{"formula": "Sr3PbTe4", "sg": "P4/mmm", "xc": "PBEsol", "volume per atom [Å^3/atom]": 35.5}
{"formula": "FeNiF6", "sg": "R-3", "xc": "PET-OMat-S (machine-learned potential)", "C44 [GPa]": 58.31, "Poisson's ratio (Voigt–Reuss–Hill average)": 0.152, "longitudinal sound speed in the polycrystalline material [km s⁻¹]": 5.005, "transverse elastic wave velocity in the polycrystal [km s⁻¹]": 3.207, "θ_D from elastic constants [K]": 452.8}
{"formula": "MnSbO2I", "sg": "P21/m", "xc": "mTASK", "remark": "not the ground state", "total magnetic moment per atom [μ_B/atom]": 1.00}
{"formula": "Mg2NiPd", "sg": "Fm-3m", "xc": "r2SCAN", "mean density of states in a window of roughly ±0.2 eV centred on E_F [states/eV per atom]": 0.507, "average band velocity magnitude at E_F [10⁵ m/s]": 5.819}